Task: estimate the rev-vdW-DF2 result for the reaction Ta(CH3NCH2)(N(CH3)2)* → Ta(N(CH3)2)* + CH3NCH2* on N-terminated ε-TaN(10-11).
Answer: Ta-N bond length in the transition state (breaking bond) 2.95 Å, magnitude of the imaginary vibrational wavenumber at the saddle point, slab kept rigid 118 cm⁻¹, net Bader charge on the adsorbate in the activated complex -0.77 e and zero-point energy correction to the forward activation energy -0.02 eV